First-principles data

We ran rev-vdW-DF2 on Bi2Sb2Ga2Te9 (C2/m) (remark: doubtful: the average over energy may be far from the value at the Fermi level itself, and can even change the other way) and found that its density of electronic states g(E) within roughly 0.4 eV on either side of the Fermi level is 0.328 states/eV per atom.
When a neutral Al antisite on the Ni site in CaNi3Al2 (P6/mmm, hexagonal) (36 atoms per supercell) is calculated with HSE06, the density of electronic states g(E) within roughly 0.4 eV on either side of the Fermi level is 0.342 states/eV per atom.
When Ti2ZrRh3 (P4/mmm, tetragonal) is calculated with HSE06, the density of electronic states g(E) within roughly 0.4 eV on either side of the Fermi level is 0.599 states/eV per atom.
We ran r2SCAN+SOC on Pt incorporated on the Au sublattice (next to 9 Au and 3 Zn) in Au3Zn (R-3m, rhombohedral) (dopant: Pt, 3.7%) and found that its density of electronic states g(E) within roughly 0.4 eV on either side of the Fermi level is 0.278 states/eV per atom.
We ran HSE12s on MgLa2Sn8 (Cmmm, orthorhombic) and found that its density of electronic states g(E) within roughly 0.4 eV on either side of the Fermi level is 0.449 states/eV per atom.
We ran r2SCAN on a neutral Ca antisite on the Zn site (site 2 of 2) in Ca2Zn2Bi3 (P-1, triclinic) (28 atoms per supercell) (remark: doubtful: the average over energy may be far from the value at the Fermi level itself, and can even change the other way) and found that its density of electronic states g(E) within roughly 0.4 eV on either side of the Fermi level is 0.088 states/eV per atom.
We ran r2SCAN on Sr2PdGa3 (P-6m2) and found that its density of electronic states g(E) within roughly 0.4 eV on either side of the Fermi level is 0.549 states/eV per atom.
When Ti4NbC3N2 (R-3m, rhombohedral) is calculated with HSE03, the density of electronic states g(E) within roughly 0.4 eV on either side of the Fermi level is 0.251 states/eV per atom.
We ran HSE06 on Au incorporated on the Mo sublattice (11-fold site) in Mo3Al8 (C2/m, monoclinic) (on 1 of 9 sublattice sites) and found that its density of electronic states g(E) within roughly 0.4 eV on either side of the Fermi level is 0.179 states/eV per atom.
We ran HISS on Cu2Au6In (Immm, orthorhombic) and found that its density of electronic states g(E) within roughly 0.4 eV on either side of the Fermi level is 0.236 states/eV per atom.
We ran AM05 on TiNbMn4 (P-3m1, trigonal) and found that its density of electronic states g(E) within roughly 0.4 eV on either side of the Fermi level is 1.424 states/eV per atom.
We ran PBEsol on In incorporated on the Si sublattice (4-fold site) in SnSi3CGe3 (Amm2, orthorhombic) (on 1 of 12 sublattice sites) and found that its density of electronic states g(E) within roughly 0.4 eV on either side of the Fermi level is 0.262 states/eV per atom.